Calculated properties

| Compound | Symmetry | Method | Remark | ΔH_mix relative to LuNi₂Al₅ (Immm) and GdNi₂Al₅ (Immm) [meV atom⁻¹] |
|---|---|---|---|---|
| Al₁₀Ni₄LuGd | C2/m, #12 | r²SCAN | doubtful: it includes the strain energy of another functional's geometry | 0.300 |